Computed values

| Crystal | Symmetry | System | measured | Theory | Remark | Result |
|---|---|---|---|---|---|---|
| caesium diuranate (Cs2U2O7) | C2/m, No. 12 | temperature: 300 | - | Boltzmann equation in r2SCAN | - | r2SCAN BTE lattice thermal conductivity at 300 K, averaged over x, y and z 1.46 W/(m K) |
| Ba1 Ni1 P1 | P-6m2, No. 187 | - | - | DFT-r2SCAN | the magnetic order is undecided | net spin moment 0.0 μ_B/atom |
| S2 Sn1 Sr1 | Pm, No. 6 | - | - | DFT-r2SCAN | - | electron effective mass 0.23 mₑ |
| thorium diboride (ThB2) | P6/mmm, No. 191 | - | - | DFT-PBEsol | - | square-wire resistivity ρ (w = 8 nm, T = 300 K) 20.2 micro-ohm cm |
| Ba4 Hg2 Te3 | P-3m1, No. 164 | - | - | r2SCAN+rVV10 | - | net spin moment 0.0 μ_B/atom |
| I2 S1 Zr2 | R-3m, No. 166 | - | - | r2SCAN+rVV10 | - | formation enthalpy -1.3 eV atom⁻¹ |
| Mg2 O6 Sc1 Ta1 | R3, No. 146 | - | - | r2SCAN+rVV10 | - | density 5.65 g/cm^3; E_coh 6.65 eV atom⁻¹ |
| NbO2F | P-6m2 | - | NbO2F (cubic, Pm-3m): density 4 g/cm³ (298 K) | r2SCAN+rVV10 | - | density 3.68 g/cm^3; E_coh 6.39 eV atom⁻¹ |
| Ga1 Ti1 Zr1 | P6_3/mmc, No. 194 | - | - | DFT-r2SCAN | - | net spin moment 0.0 μ_B/atom |
| cubic potassium hexabromopalladate | - | - | - | r2SCAN with spin-orbit coupling | - | r2SCAN spin splitting at the conduction band minimum 0.000 meV; valence-band-edge spin splitting calculated with r²SCAN 0.000 meV; spin-orbit split-off energy Δ_SO (r2SCAN) 0.281 eV; r²SCAN linear spin-splitting constant α_CBM 0.00 eV Å; VBM k-linear spin-splitting strength (r2SCAN+SOC) 0.00 eV Å |
| S1 Se1 Zr1 | P3m1, No. 156 | - | - | DFT-r2SCAN | - | density 4.40 g/cm^3; E_coh 5.41 eV atom⁻¹ |
| Au3 Cs1 | P-62m, No. 189 | - | - | DFT-r2SCAN | - | net spin moment 0.0 μ_B/atom |
| hexagonal La2O2S | P-3m1 | - | - | DFT-r2SCAN | - | net spin moment 0.0 μ_B/atom |
| Zr5Ir3H | P63/mcm | - | - | a learned potential, quasi-harmonic to first order, on a structure that the potential relaxed and DFT didn't | - | axial thermal expansivity (1/c)(dc/dT) at 300 K from an ML potential 13.1 ×10⁻⁶ K⁻¹ |
| Na4I3Br | Pm-3m | - | - | r2SCAN+rVV10 | - | net spin moment 0.0 μ_B/atom |
| magnesium antimonate (MgSb2O6) | P-31m, No. 162 | - | MgSb2O6 (byströmite, P42/mnm): density 5.99 g/cm³ (calculated from X-ray cell) | r2SCAN+rVV10 | - | density 5.82 g/cm^3; E_hull (compound itself excluded from the hull) 76 meV/atom; E_coh 4.67 eV atom⁻¹ |
| As1 Bi2 S2 | C2/m, No. 12 | - | - | optB86b-vdW | - | net spin moment 0.0 μ_B/atom |
| Ti3Ta2Mo2Zn | P4/mmm | - | - | PBEsol with the coupling to phonons | - | Sommerfeld coefficient 50.07 mJ/(mol K²) |
| Ca1 Cu4 Li1 | P-6m2, No. 187 | - | - | DFT-PBE | - | calculated E_g 0.0 eV |
| spinel cadmium aluminum selenide | - | - | - | the Wannier-Mott model (on r2SCAN's masses and permittivity) | - | exciton Bohr radius (Wannier-Mott model) 42.3 angstrom; E_b (Wannier-Mott) 0.024 eV |
| Ca2Zn6Ge3 | P-62m | - | - | DFT-r2SCAN | - | net spin moment 0.0 μ_B/atom |
| O1 S1 Sc2 | R-3m, No. 166 | - | - | DFT-r2SCAN | - | mean atomic volume 14 Å^3/atom |
| antiperovskite Ti3InC | - | - | - | anisotropic Eliashberg theory in r2SCAN | - | anisotropic Eliashberg T_c (r2SCAN) 0.0 K |
| Ba2Pb2Al2O7 | P-3m1 | - | - | a calculation of effective masses (r2SCAN on HSE06's structure, without spin-orbit coupling) | - | average hole effective mass 3.07 mₑ; DOS effective mass of electrons m_de 0.89 mₑ; lightest principal electron mass 0.46 mₑ; electron effective mass in the heaviest direction 0.89 mₑ; energy separation to the next conduction band at the CBM 1.94 eV; m*_DOS,h 6.81 mₑ |
| lead monotelluride (PbTe) | P6_3/mmc, No. 194 | - | PbTe (rocksalt, Fm-3m): smallest direct gap 0.32 eV (300 K, direct) | DFT-HSE06 | - | calculated E_g (direct) 0.81 eV |
| Au1 In2 Zr1 | P4/mmm, No. 123 | - | - | DFT-r2SCAN | - | resistivity ρ at 300 K 21 micro-ohm cm |
| C3 Hf3 N1 Ti1 | Pm-3m, No. 221 | - | - | DFT-r2SCAN | - | formation enthalpy -1.3 eV atom⁻¹ |
| Ba1 Bi1 | Pm-3m, No. 221 | - | - | r2SCAN+rVV10 | - | mean atomic volume 39 Å^3/atom |
| K2 Na3 O4 Tl1 | Pmc2_1, No. 26 | - | - | DFT-r2SCAN | - | formation enthalpy -1.3 eV atom⁻¹ |
| Ca3 Sn1 Te4 | I4/mmm, No. 139 | - | - | r2SCAN+rVV10 | - | calculated Kane energy E_P of the lowest direct interband transition 8.61 eV |
| Ac1 Ga1 O1 | I4_1/amd, No. 141 | - | - | r2SCAN+rVV10 | - | minimum ħω_p over polarizations 0.13 eV; flat-surface solar absorptance 59 %; negative of the ratio of the real to the imaginary part of the permittivity at 1064 nm 1.52; reflectance at 1064 nm 67 %; visible light transmittance of a film 10 nm thick 52 %; ΔR between polarizations at 1064 nm 62 points |
| CdSn4Te5 | I4/m | - | - | DFT-r2SCAN | - | formation enthalpy -0.3 eV atom⁻¹ |